Calculated properties

compound	case	method	remark	bulk energy difference ΔE, parent phase minus monoclinic (P21/c) phase [meV per cation]
a free-standing (011) film of 16 cation layers cut from polar orthorhombic (Pca21) Hf0.5Zr0.5O2	polar axis c, Hf and Zr in alternate planes, bare	one-shot HSE06 on r2SCAN+rVV10 orbitals and geometries	not checked against measurements	66.1